Calculated properties

Task: estimate the DFT-r2SCAN result for Cu2SnGeP4 (I-4).
Answer: resistivity at 300 K 31 μΩ cm

Task: estimate the DFT-PBEsol result for Zr2TiC3 (I4/mmm).
Answer: resistivity at 300 K 23 μΩ cm

Q: What does DFT-r2SCAN give for VSe (Pnma) (remark: doubtful)?
A: The resistivity at 300 K is 64 μΩ cm.

Q: What does DFT-PBEsol give for NiAgTe (P4/nmm)?
A: The resistivity at 300 K is 33 μΩ cm.

Q: What does DFT-r2SCAN give for TiTa2Sb (Ama2) (remark: doubtful)?
A: The resistivity at 300 K is 105 μΩ cm.

Task: estimate the DFT-r2SCAN result for HfTa2V3N6 (P-6m2).
Answer: resistivity at 300 K 36 μΩ cm

Q: What does DFT-PBEsol give for WMoSi (Pmmn)?
A: The resistivity at 300 K is 25 μΩ cm.

Q: What does DFT-r2SCAN give for SrCa2Zn (P4mm) (remark: doubtful)?
A: The resistivity at 300 K is 24 μΩ cm.

Task: estimate the DFT-r2SCAN result for TaCu2Al (P4mm).
Answer: resistivity at 300 K 13 μΩ cm

Task: estimate the DFT-PBEsol result for TaTiSi (P-62m) (on the lattice of ZrTiSi) (remark: doubtful).
Answer: resistivity at 300 K 151 μΩ cm

Task: estimate the DFT-r2SCAN result for Zn5AgSi (P4/mmm).
Answer: resistivity at 300 K 11 μΩ cm

Q: What does DFT-PBEsol give for CaCdSi (P4/nmm) (on the lattice of CaMgSi)?
A: The resistivity at 300 K is 53 μΩ cm.

Q: What does DFT-r2SCAN give for Ta2Nb3C2N3 (P-6m2)?
A: The resistivity at 300 K is 37 μΩ cm.

Task: estimate the DFT-r2SCAN result for Mg2GaGe (Amm2).
Answer: resistivity at 300 K 12 μΩ cm

Q: What does DFT-r2SCAN give for Ti4RhCu (P4/mmm)?
A: The resistivity at 300 K is 23 μΩ cm.

Task: estimate the DFT-r2SCAN result for MoCuAl4 (P4/mmm).
Answer: resistivity at 300 K 23 μΩ cm